SnGe2As3 (#8) by PBEsol+D3(BJ) (remark: doubtful: it includes the strain energy of another functional's geometry) → formation energy referenced to the C2/m phases of GeAs and SnAs 12.80 meV per atom